Computed values

Q: What does PBE give for the tungsten aluminum nitride W2AlN (P63/mmc) (biaxial ε∥ = -1%, (11-20) plane)?
A: The electronic density of states near the Fermi level (within about 0.2 eV) is 0.532 states/eV per atom, the energy relative to the unstrained structure is 3.592 meV atom⁻¹ and the direction-averaged in-plane stress σip (positive for tension) is -3.504 GPa.